Crystal & Symmetry & Method & Result \\
\hline
Mg3P2 & P-3m1 & r²SCAN shifted to the HSE06 gap & calculated excess of the optical onset over the energy gap 1.13 eV; direct optical absorption onset E$_{onset}$ at 10 μm⁻¹ 3.19 eV; direct absorption coefficient at 589 nm 0.00 per μm; photovoltaic efficiency limit of a 0.5 μm film from direct optical transitions 4.2 % \\
CaCuP2O7 & P-1 & hybrid DFT (HSE06) & calculated VBM–CBM gap 4.25 eV \\
WGdO$_4$Cl & C2/m, No. 12 & r²SCAN shifted to the HSE06 gap & long-wavelength refractive index 1.89; electronic dielectric constant 3.57; refractive index at a wavelength of 589 nm 1.92; long-wavelength refractive-index anisotropy 0.096; Δn(589 nm) 0.104; ν$_d$ 37 \\
MoSnSb & Fddd & DFT (r2SCAN) & antimony 5s occupation number per atom 1.6; DOS-weighted average of E − E$_F$ over occupied Sb 5s states -10.01 eV; antimony 5p occupation number per atom 3.2; DOS-weighted average of E − E$_F$ over occupied Sb 5p states -3.80 eV \\